At the DFT (r2SCAN) level, a neutral In-on-Cd antisite in spinel CdIn2Se4 (Fd-3m) (28-atom cell, from the pure elements) shows a defect formation energy of 0.69 eV.
According to hybrid DFT (HSE06), the (11-20) surface of Pb4SnSSe4 (R3m) (4.3 Å film) has a calculated band gap Eg of 1.99 eV.
At the HSEsol level, P substituting for N in Li8N2Te (I41md) (1 in 8) shows a calculated maximum gap around the Fermi energy of 2.968 eV and a calculated gap between the highest occupied and lowest unoccupied levels of 2.968 eV.
According to PET-OMAD-S (machine-learned potential), La4PdPSe2 (P2/m, #10) has a Debye characteristic temperature from elastic data of 166.8 K.
According to DFT (r2SCAN), intermetallic MgPd4Ag4 (I4/mmm, #139) has a unit cell dimension a of 8.407 Å, a unit-cell parameter c of 4.090 Å, a mass per unit volume of 10.13 g cm⁻³, a mean nearest-neighbour distance of 2.796 Å and a mean interatomic distance between palladium and its 12 nearest neighbouring atoms of 2.831 Å.
According to PBEsol+SOC, a neutral Ga vacancy in InGa2Al5N8 (P-4m2) (32-atom cell) has a total spin moment per cell of 3 Bohr magnetons, a maximum site-projected spin moment of 0.456 Bohr magnetons and a largest absolute orbital contribution to an atom's magnetic moment of 0.001 Bohr magnetons.
At the DFT-PBEsol level, Ti8SiC3 (R-3m) shows an average DOS within approximately ±0.4 eV of the Fermi level of 0.699 states/eV per atom.
According to DFT-PBEsol, a neutral Sc vacancy defect (Vac_{Sc}) (site 3 of 3) in Sc5PS4 (Immm, #71) (30-atom cell) has an average DOS within approximately ±0.4 eV of the Fermi level of 0.406 states/eV per atom.
According to HSE06+D3, a sheet of HfTeSe4 (C2/m) (2 layers) has a cleavage energy Ecl of 0.24 J m⁻².
At the DFT-PBEsol level, the (100) facet of cesium mercury tin telluride Cs2HgSnTe4 (I-42m, #121) (9.0 Å film) shows a valence band maximum below the vacuum level of 5.11 eV.
At the HSEsol level, a (10-10)-cut slab of intermetallic Ca2Ag (about 7 Å thick) shows a calculated band gap Eg of 0.00 eV.
According to DFT (r2SCAN), Zn substituting for Zr in ZrGeO4 (I41/a) (1 in 8) has a unit cell dimension a of 4.865 Å, a unit-cell parameter c of 10.66 Å, an average bond length at the dopant site (8 nearest neighbors) of 2.256 Å and a relative change in volume per atom of 0.271 %.